Simulation summary

potassium lithium oxide KLi₃O₂ in Pn3̄m, No. 224 by DFT-HSE06 → volume 12.9 Å3/atom
In₂GaPSb₂ in I4̄m2, No. 119 by PET-OMAD-S (machine-learned potential) → volume 29.3 Å3/atom
Si₃Ge₇ in R3m, No. 160, -1% biaxial strain parallel to (0001) by AM05 → volume 21.8 Å3/atom
Be3ZnSe4 in P-43m, at 8 GPa by DFT (LDA) → volume 16.3 Å3/atom
intermetallic PdCuZn in I4mm, No. 107 by PET-OMAD-S (machine-learned potential) → volume 13.0 Å3/atom
MgCuZnCdSe4 in I-4 by GAM → volume 26.6 Å3/atom
In5P2AsSb2 in R3m by DFT (LDA) → volume 28.9 Å3/atom
intermetallic BaMg₃ in P6₃/mmc, No. 194 by DFT-r2SCAN → volume 34.2 Å3/atom